First-principles data

trigonal Cl6Mn2Pb [#162]
functional: SOGGA
max. atomic spin moment ms: 4.436 μB

hexagonal Ni3Ta [#194], Ta_Ni[0] center, supercell size: 24 atoms, chemical potential limit: Ni-rich
functional: r2SCAN+rVV10
formation enthalpy: 3.2 eV

tetragonal Ni2Si2Zr [#139], Pb_Ni center, 1/10 substitution
functional: optB88-vdW
remark: doubtful: it includes the strain energy of another functional's geometry
ΔE_sub: 4.8 eV

La2CuSn6 [Amm2], (010) surface, 4.5 Å film
functional: DFT-HSE06
calculated energy gap: 0.0 eV

tetragonal AsCo2PSr [#107], Ir_Co center, 1/10 substitution
functional: DFT-r2SCAN
remark: doubtful
ΔE_sub: -0.2 eV

monoclinic MgPb4Sn4Te10Zn [#6]
functional: DFT-PBEsol
formation enthalpy: -0.3 eV/atom

monoclinic AlKS2 [#5], Sn_Al center (site 2 of 2), 1/8 substitution
functional: DD-RSH-CAM
remark: doubtful
calculated largest Eg near the Fermi energy: 2.770 eV

U3As4 [I-43d], Y substituting for U, 1 in 12
functional: DFT-PBEsol
lattice constant a: 8.373 Å
average bond length at the dopant site (8 nearest neighbors): 2.927 Å
change in cell volume per atom: 0.277 %

rhombohedral HfP2Sc [#166], (11-20) surface plane, 12.9 Å thick film
functional: DFT-r2SCAN
calculated energy gap: 0.0 eV

orthorhombic SnZr2 [#62]
functional: DFT-PBEsol
formation enthalpy: -0.6 eV/atom

α-Ti, Au_Ti center, 1/36 substitution
functional: DFT-r2SCAN
near-Fermi-level density of states (DOS, window half-width ≈ 0.4 eV): 1.149 states/eV per atom

orthorhombic GeSnTe2 [#63]
functional: vdW-DF
average volume per atom: 36 Å^3/atom